1. Sn2InCu4Sb (I4/mmm): r²SCAN ρ 7.735 g/cm3, nearest-neighbor distance averaged over all atoms 2.684 Å, lattice parameter along the a axis 5.393 Å, unit-cell parameter c 10.75 Å, ⟨d⟩ from the Cu site to its 6 NNs 2.693 Å
2. cubic MoPbO3: WC computed energy band gap 0.00 eV
3. In6N4PAs (P3m1): PBEsol average volume per atom 18.8 Å³/atom
4. VCrPt6 (P-6m2): HSE06 magnetic moment 0.48 μB/atom
5. AlCuAg2 (P4/mmm): WC density of states within about 0.2 eV of the Fermi energy 0.292 states/eV per atom, mean magnitude of the group velocity on the Fermi surface 11.29 10⁵ m/s
6. PtSnS3Te (P3m1), -0.8% uniaxial strain along [11-20]: r²SCAN+rVV10 ⟨ε⊥⟩ 0.316 %
7. CoRuBr6 (C2/m): rev-vdW-DF2 magnetic moment 0.36 μB/atom
8. NbLaBa2O6 (C2/m), +3% uniaxial strain along [010]: LDA computed energy band gap 3.08 eV
9. GaAl4BP6 (Cm): MACE-MPA-0 (machine-learned potential) (remark: without LO-TO splitting) maximum zone-center phonon frequency (no LO-TO splitting) 486 cm⁻¹
10. Al5N3As2 (C2): vdW-DF2 computed Eg^dir 1.637 eV
11. C6F6 (P21/c): DD-RSH-CAM computed energy band gap 7.69 eV; vs measured: C6F6 (fluorographene): optical gap = 3.8 eV (298 K, sheets dispersed in acetone, band-to-band emission peak, photoluminescence)
12. AuIn3Sr4N4 (I4mm), +0.75% biaxial strain in the (001) plane: PBEsol average volume per atom 19.8 Å³/atom